According to r2SCAN with HSE06 band edges, Mg2Cu deposited on AlGaN2(0001) (remark: this method failed its lab check) has an Ec − EF at the interface of 1.40 eV and an EF − Ev at the interface of 2.78 eV.
According to r2SCAN+rVV10 with HSE06 band edges, Pm-3n W(111) on P63/mmc GaS(0001) (remark: this method failed a lab check: a barrier's change between two metals on one substrate) has an Ec − EF at the interface of 0.52 eV and an EF − Ev at the interface of 1.75 eV.